First-principles data

compound; symmetry; system; method; remark; calculated bandgap energy [eV]; observed
CdScBi; P4/nmm; -; DFT-PBEsol; -; 0.00; -
Gd3CdO; R-3m; under uniaxial strain of -3% in the [0001] direction, other dimensions fixed; DFT-HSE06; -; 0.00; -
NaCuSe; Cmme; -2% biaxial strain in the (001) plane; AM05; -; 1.78; -
B5PAs3Sb; R3m; (10-10)-plane biaxial strain: +3%, cell clamped out of plane; GFN1-xTB (tight binding); -; 0.71; -
beta-tungsten monoboride; Cmcm; (001) biaxial strain, ε = +1.2%; DFT-HSE06; -; 0.00; unstrained WB (β, orthorhombic Bf CrB-type, Cmcm): band gap 0 eV (metallic, no gap)
FeLa2MgO6; R-3; -; DFT-HSE06; doubtful; 3.07; -
CdPb2STe2; I4/mmm; -; DFT-HSE06; -; 0.54; -
lanthanum orthoarsenate; I4_1/amd; (001) biaxial strain, ε = -1%; HSEsol; -; 5.96; -